Calculated properties

r2SCAN+rVV10 on r2SCAN geometries gives the recoil ejection of Cl from the surface of clean W(110) surface after addition of 10.6 Cl/nm² (kick along the outward normal to the Cl atom, which has 1 Cl-W bond to the surface and is outermost, 0.85 nm² cell at 0 K) (remark: the same calculation in r2SCAN missed its lab check on differences between elements' cohesive energies) a frozen-geometry removal energy E$_{rem}$ of neutral Cl of 3.84 eV. harmonic transition-state theory on r2SCAN+rVV10//rev-vdW-DF2 gives scission of surface-bound CoH(PF$_{3}$)$_{3}$ into surface-bound CoH(PF$_{3}$)$_{2}$ and PF$_{3}$ on the Co/Si termination of CoSi(100) (remark: the same calculation in rev-vdW-DF2 missed its lab check on barriers; the slab's lower magnetic state isn't used) a log10 of the reverse rate coefficient in s⁻¹ per surface site at 300 °C, for unit coverages of the reacting species of -3.7. harmonic transition-state theory on optB88-vdW//rev-vdW-DF2 gives the reaction CH3NH* → CH2NH* + H* on Si-terminated CoSi2(111) (remark: the same calculation in rev-vdW-DF2 missed its lab check on barriers) a log10(k$_{f}$/s⁻¹) at 200 °C of 0.0, a log10(k$_{f}$/s⁻¹) at 300 °C of 2.3, a log10(k$_{f}$/s⁻¹) at 400 °C of 4.0 and a log10 of the reverse rate coefficient in s⁻¹ per surface site at 300 °C, for unit coverages of the reacting species of 5.8. DFT-r2SCAN predicts that an O atom (bonded to 1 In and 2 Ga; 3.06 Å from the defect) at an O vacancy (charge 0; the missing O was bonded to 3 In and 1 Ga; nearest metals In at 1.8 Å, In at 2.0 Å, In at 2.2 Å, Ga at 2.4 Å and Ga at 3.3 Å) in amorphous InGaZnO4 (remark: such values missed their lab check; a learned potential made the glass) has a ¹⁷O NMR quadrupolar coupling parameter C_Q of 5.23 MHz and an asymmetry parameter of the nuclear quadrupole interaction of 0.61. rev-vdW-DF2 gives N adatom on Al/Sc-terminated Al$_{3}$Sc(111) a shortest N–Al bond length between adsorbate and surface of 1.83 Å and a shortest N–Sc bond length between adsorbate and surface of 1.98 Å. RPBE//rev-vdW-DF2 gives NiI_ad → Ni_ad + I_ad on NiAl (110) (Al/Ni termination) (remark: this method puts whole depositions too far uphill) a ΔE of reaction with adsorbates at infinite separation of 0.25 eV. HISS gives a P-on-Si substitution in beta-Si$_{3}$N$_{4}$ (net spin 1 μB at charge 0 and 0 μB at charge -1, in a metastable form at charge 0) (remark: one charge is never the lowest (negative U); it has rearranged away from the named sites; such values missed their lab check) a vertical optical ionization energy, electron to the conduction band, initial charge state -1 of 5.26 eV, a classical (Franck-Condon) emission energy for radiative hole capture at charge -1 of 1.37 eV and a vertical photoionisation energy for hole release from charge state 0 of 6.59 eV. RPBE on r2SCAN geometries predicts that vacancy-assisted Co migration in WSi$_{2}$ in No. 139 (on Si's site, paired with a vacancy of Si) (remark: not checked against measurements; activation energies built on it missed their lab check) has a migration barrier within the (001) plane of 0.29 eV, an E$_{m}$ (3D), upper bound of 1.90 eV and a highest transition-state energy among the impurity hops, referenced to the ground-state impurity–vacancy complex of 0.10 eV. DFT-PBEsol gives the band of the Si-O stretch of O bonded to two Hf and Si (mixed with the skeletal bend at Si bonded to three C and O; one mode per cell) at the reacting site after the step SiMe3(NMe2) → SiMe3* + NMe2* on bare monoclinic HfO2(-111) (1.3 nm² cell) (remark: not checked against measurements; the product may have lower forms; rough, from few k-points) an integrated IR absorption intensity per cell, summed over both in-plane polarisations of 42 km/mol. ωB97X-D3(BJ) predicts that the transition state of the gas-phase reaction HN(CH3)2 + cyclo[NHSiH2NHSiH2] → CH3N(CH3)SiH2NHSiH2NH2 (singlet path; second reactant: a molecular model of a silazane ring of two Si; surface modeled: silicon nitride) has a modulus of the imaginary frequency ω‡ of 521 1/cm and a Hirshfeld group charge Q of the atoms originating from the first reactant of 0.29 e. RPBE on r2SCAN geometries predicts that Ir-for-Zr substitution in amorphous ZrB$_{2}$ (mean over sites) (remark: not checked against measurements; a learned potential made the glass; some hops don't start from their lowest state; some hops differ from the host atom's; sites were chosen for an easy hop of the host's atom) has an energy gained on bringing a Zr vacancy from far away to a neighbouring site of 0.18 eV and a ΔE$_{a}$ vs Zr self-diffusion, vacancy hop (barrier difference − binding) of -0.19 eV. scalar-relativistic CCSD(T) predicts that an isolated system of one neutral cadmium atom and one neutral iodine atom (lowest electronic state found, head-on collision, by centre-of-mass energy) (remark: not checked against measurements) has a distance of closest approach r$_{0}$ at E = 1 eV of 2.142 Å, a distance of closest approach r$_{0}$ at E = 3 eV of 2.012 Å, a distance of closest approach r$_{0}$ at E = 10 eV of 1.786 Å, a distance of closest approach r$_{0}$ at E = 30 eV of 1.532 Å and a distance of closest approach r$_{0}$ at E = 100 eV of 1.243 Å.